formula	space group	system	functional	remark	result
monoclinic Hf4Zr2CN5(010) slab	C2/m, no. 12	slab thickness = 9.6 Å	HSE06	-	density of states within about 0.2 eV of the Fermi energy 0.285 states/eV per atom
triclinic bismuth dioxide	P-1, no. 2	Sc at the Bi position (6-fold site), 1 out of 12	r2SCAN	-	unit-cell edge length a 5.256 Å; length of lattice vector b 5.499 Å; lattice parameter c 6.659 Å; average distance from the impurity site to the 6 nearest atoms 2.150 Å; atomic volume change ΔΩ/Ω0 -3.027 %
WMoS3Se	-	2D sheet	HSE06	doubtful	CBM depth below vacuum 3.65 eV
monoclinic InGa5P6	P2, no. 3	neutral vacant Ga site (site 3 of 3), 24 atoms/cell	r2SCAN	-	mean outward displacement of first-shell atoms from the defect site -0.102 Å; displacement d_max of the most displaced host atom 0.124 Å
PdBiSe	P213	neutral Pd-on-Se antisite, 24-atom cell	HSE06	-	density of states within about 0.4 eV of the Fermi energy 0.328 states/eV per atom
rhombohedral CaCu2Si(10-10) slab	R-3m, no. 166	slab thickness = 7.1 Å	r2SCAN+rVV10	-	density of states within about 0.2 eV of the Fermi energy 0.264 states/eV per atom
monoclinic NiCu3	C2/m, no. 12	neutral O interstitial, 32 atoms/cell	r2SCAN+rVV10	doubtful: the average over energy may be far from the value at the Fermi level itself, and can even change the other way	density of states within about 0.4 eV of the Fermi energy 0.463 states/eV per atom
monoclinic In2HfSe3	P21/m, no. 11	neutral Hf interstitial, 48 atoms/cell	HSE12	doubtful: the k-mesh, or the interpolation on it, may be too coarse	cell spin magnetic moment 2 Bohr magnetons; maximum local spin moment 0.335 Bohr magnetons